At the DFT-PBEsol level, Rb2NiBi2 (space group Cmcm) shows a magnetic moment per atom of 0.01 μB per atom.

According to PBEsol+SOC, rhombohedral GdZnPO (space group #166) has a magnetic moment per atom of 1.74 μB per atom.

According to GAM, the (110) face of tetragonal Ti-Cr-Pd compound Ti₄CrPd₃ (space group #123) (thickness t = 10.3 Å) has a magnetic moment per atom of 0.26 μB per atom.

According to DFT-PBEsol, monoclinic Co-Ni-Ag-Cu compound Co₆NiAgCu₄ (space group #8) has a magnetic moment per atom of 0.87 μB per atom.

At the DFT (r2SCAN) level, TaNbVO6 (space group Cm) shows a magnetic moment per atom of 0.33 μB per atom.

At the DFT-PBEsol level, IrCoCuAl (space group F-43m) shows a magnetic moment per atom of 0.25 μB per atom.

According to PBEsol+SOC, the (100) face of orthorhombic Np-Al compound NpAl₄ (space group #74) (thickness t = 4.4 Å) (remark: not the ground state; doubtful) has a magnetic moment per atom of 0.83 μB per atom.

According to DFT-PBEsol, the (11-20) surface of RbGeVCl6 (space group P312) (13.0 Å film) has a magnetic moment per atom of 0.22 μB per atom.